[the study of doping limits (r2SCAN+rVV10, against HSE06's band edges)] beta-GaSe (space group P63/mmc): p-type pinning energy relative to the VBM = -0.91 eV
[the study of doping limits (r2SCAN, against HSE06's band edges)] La3Zn3SbAs2O3 (space group C2/m): p-type pinning energy relative to the VBM = -0.77 eV, CBM energy minus n-type Fermi-level pinning energy = 0.60 eV
[the study of doping limits (r2SCAN, against HSE06's band edges)] K2Mg2AsP (space group Pmma): p-type pinning energy relative to the VBM = -0.36 eV, CBM energy minus n-type Fermi-level pinning energy = -0.16 eV, higher of the two doping limits, each measured into the gap from its band edge = -0.16 eV
[the study of doping limits (r2SCAN, against HSE06's band edges)] NaGe2SiP3 (space group Pmc21): p-type pinning energy relative to the VBM = 0.65 eV, CBM energy minus n-type Fermi-level pinning energy = 0.16 eV, lower of the n-type and p-type doping limits = 0.16 eV
[the study of doping limits (r2SCAN, against HSE06's band edges)] KNaCu2Se2 (space group P-3m1): p-type pinning energy relative to the VBM = -1.20 eV, CBM energy minus n-type Fermi-level pinning energy = 0.97 eV
[the study of doping limits (r2SCAN, against HSE06's band edges)] BaPt (space group Fm-3m): p-type pinning energy relative to the VBM = 1.26 eV, CBM energy minus n-type Fermi-level pinning energy = -1.43 eV
[the study of doping limits (r2SCAN+rVV10, against HSE06's band edges)] Li3In3SiTe4Se4 (space group P2): p-type pinning energy relative to the VBM = 0.93 eV, CBM energy minus n-type Fermi-level pinning energy = 0.98 eV, lower of the n-type and p-type doping limits = 0.93 eV
[the study of doping limits (r2SCAN, against HSE06's band edges)] Sn2GeO6 (space group P21/c): p-type pinning energy relative to the VBM = 0.92 eV, CBM energy minus n-type Fermi-level pinning energy = -1.90 eV